Computed values

| Compound | Symmetry | Functional | ΘD (elastic) [K] |
|---|---|---|---|
| SrCa4Ag2 | P21/m | PBEsol | 187.7 |
| tetragonal LaMoN2 | P4/mmm | HSE06 | 552.9 |